A titanium atom occupying a molybdenum lattice site in 2H-MoTe2 (P6_3/mmc) was studied in DD-RSH-CAM (remark: this method missed its lab check), where its max. stable charge state q equals 0.00 e and its lowest value of q among the stable charge states equals -2 e.

Within rev-vdW-DF2, the band of the bend of OH bonded to two Hf (the 3rd highest in wavenumber of 3 such; 2 modes per cell) at the reacting site before the step O-H* + SiMe3(NMe2) → O-SiMe3* + HNMe2 on hydroxylated (001) surface of monoclinic HfO2 with 7.6 bridging OH groups per nm² (1.1 nm² supercell) (remark: not checked against measurements; less sure, as it couples to atoms that were held) is found to have an out-of-plane IR intensity per cell of 36 km/mol.

An arsenic atom occupying a silicon lattice site in quartz (SiO2) (P3_221) (charge 0, spin 1/2, about C2 symmetry, nucleus: Si with 4 O at 1.61 to 1.63 Å, 3.13 Å from the atom with the most spin, mean of 2 alike) was studied in PBEsol on HSE06 geometries (remark: this charge is never the stable one; the isotropic part lacks core polarization), where its Si-29 contact hyperfine constant equals -0.66 MHz and its ²⁹Si dipolar hyperfine coupling T (A∥ = a_iso + 2T) equals 0.33 MHz.

the gas-phase dissociation ReBr5⁻ → ReBr4⁻ + Br was studied in ωB97M-V//ωB97X-D3(BJ) (remark: not checked against measurements; far from the other functionals), where its energy of dissociation at 0 K equals 2.25 eV.

Within rev-vdW-DF2 + harmonic transition-state theory, outward migration of hydrogen at the Ni/Si-terminated (111) surface of NiSi (axes b < a < c, the most weakly bound atom of an adsorbed layer of 10.4 H atoms/nm² (8 per cell), with the others left on the surface, from its most stable site up to 2.15 Å deep to that on the surface, no tunneling) (remark: not checked against measurements) is found to have a log₁₀(k/s⁻¹) at 200 °C of 12.2, a log₁₀(k/s⁻¹) at 300 °C of 12.4 and a log₁₀(k/s⁻¹) at 400 °C of 12.5.

the reactant complex of the gas-phase abstraction TiBr4 + SiCl3 → TiBr3 + SiBrCl3 (doublet) was studied in PW6B95-D3(BJ)//ωB97X-D3(BJ) (remark: not checked against measurements), where its enthalpy minus the summed enthalpies of the isolated reactants, all at 298 K equals -34.1 kJ/mol.

Within r²SCAN + transition-state theory, hydrogen interstitial defect in a-In-Ga-O, In/Ga = 1/5 (N = 180 atoms, sample 5) (remark: a learned potential made the glass; the activation energy is too high, to judge by measurements) is found to have a log10 D (cm²/s) at 100 °C, E_F at the CBM, with trapping in charge state -1 of -16.7, a log10 D (cm²/s) at 200 °C, E_F at the CBM, with trapping in charge state -1 of -13.7, a log10 D (cm²/s) at 300 °C, E_F at the CBM, with trapping in charge state -1 of -11.7 and a log10 D (cm²/s) at 400 °C, E_F at the CBM, with trapping in charge state -1 of -10.3.

Within r²SCAN, am-MoN (non-spin-polarized, neighbour cutoff = sum of covalent radii + 0.45 Å) (remark: a learned potential made the glass) is found to have a mean Mo-Mo coordination number of 8.46, a mean number of N neighbours of Mo of 4.56 and a mean number of Mo neighbours of N of 4.56.

Within r²SCAN+rVV10, a lone copper adatom on a pseudomorphic Nb monolayer film on Ta(110) (remark: the added element's arrangement is assumed) is found to have a d_min(adatom–Nb) at the saddle point of the lowest-energy hopping path of 2.53 Å, a saddle-point height over the outermost atom of the clean surface, lowest-energy hopping path of 1.99 Å, a q_Bader at the saddle point of the easiest hop of -0.45 e and an unsigned Hirshfeld spin moment of the adatom in the transition state for the easiest hop of 0.00 μB.

The etch step HF(g) → F (on 1 Zr) + H (on 1 O) (HF splitting its H-F bond, starting over Zr and O) on bare m-ZrO2(-111) surface (surface unit cell of 1.33 nm²) was studied in r²SCAN+rVV10 (remark: not checked against measurements), where its binding energy of the reactant on the surface before reaction (negative if bound) equals -0.44 eV and its reaction energy relative to the separated reactants equals -2.10 eV.

Within r²SCAN+rVV10, isopropanol adsorbed on a-Al2O3 slab with 7.2 surface OH per nm² (1.11 nm² surface unit cell) (remark: one patch of a glass that a learned potential made; the slab has a lower form) is found to have a closest approach of the molecule's O to any surface Al atom of 1.97 Å and a sum of the Bader net atomic charges over the adsorbed molecule of 0.00 e.

the gas-phase ion-pair formation e⁻ + ZnMe(OSiH3) → ZnMe⁺ + SiH3O⁻ + e⁻ was studied in r²SCAN-D4//ωB97X-D3(BJ) (remark: not checked against measurements), where its E_th (thermochemical, 0 K) equals 8.86 eV.